First-principles data

CCSD(T)//ωB97X-D3(BJ) run on gas-phase dissociative electron attachment e⁻ + GeCl2(OEt) → GeCl(OEt) + Cl⁻ (remark: not checked against measurements) finished: 0 K thermochemical threshold energy = -1.75 eV
ωB97M-V//ωB97X-D3(BJ) run on gas-phase dissociative electron attachment e⁻ + SbH(iPr)2 → SbH(iPr) + iPr⁻ (remark: not checked against measurements) finished: 0 K thermochemical threshold energy = 2.46 eV
PBE0-D3(BJ)//ωB97X-D3(BJ) run on gas-phase electron-impact dissociative ionization Co(CF₃)(CO)₃ + e⁻ → CF₃⁺ + Co(CO)₃ + 2e⁻ (remark: not checked against measurements; the double hybrid and the other functionals disagree; a ground state's spin is unsure) finished: 0 K thermochemical threshold energy = 10.88 eV
B2GP-PLYP-D3(BJ)//ωB97X-D3(BJ) run on gas-phase dissociative ionization e⁻ + NiH(dmamp) → Ni(dmamp)⁺ + H + 2 e⁻, dmamp: 1-dimethylamino-2-methyl-2-propoxo (remark: not checked against measurements) finished: 0 K thermochemical threshold energy = 9.12 eV
CCSD(T)//ωB97X-D3(BJ) run on gas-phase dissociative ionization e⁻ + SeMe(OtBu) → Se(OtBu)⁺ + CH3 + 2 e⁻ (remark: not checked against measurements) finished: 0 K thermochemical threshold energy = 10.76 eV
ωB97M-V//ωB97X-D3(BJ) run on gas-phase dissociative electron attachment e⁻ + NbF4(NHtBu) → NbF3(NHtBu) + F⁻ (remark: not checked against measurements) finished: 0 K thermochemical threshold energy = 1.86 eV
CCSD(T)//ωB97X-D3(BJ) run on gas-phase dissociative electron attachment e⁻ + PCl2(NHtBu) → PCl2⁻ + NHtBu (remark: not checked against measurements) finished: 0 K thermochemical threshold energy = 1.70 eV
CCSD(T)//ωB97X-D3(BJ) run on the gas-phase dissociative electron attachment e⁻ + YCl3(OMe2) → YCl2(OMe2) + Cl⁻ (remark: not checked against measurements) finished: 0 K thermochemical threshold energy = 2.13 eV